Simulation summary

When interstitial O near the SiO2/4H-SiC interfaces on both polar faces (model 3) (0.7 Å into the amorphous SiO2 from interface 1, the Si face, (0001), of 4H-SiC against SiO2, bonded to 1 C + 1 Si at charge +2, bonded to 2 Si at charge -2) is calculated with HSE06 (remark: one site in one model; this method missed its lab check), the isotropic C-13 hyperfine coupling of the atom with the most spin at charge state +1 is 33.6 MHz.

When a substitutional carbon defect (C_Si) near the Al2O3-on-SiC interface (4H polytype, (0001) plane) (Si-face 4H-SiC (0001) with Al2O3, interface 1, site 1.0 Å inside the 4H-SiC bonded to 3 C atoms and 1 O atoms) is calculated with HSE06 (remark: one site in one model; this method missed its lab check), the isotropic C-13 hyperfine coupling of the atom with the most spin at charge state -1 is 187.2 MHz.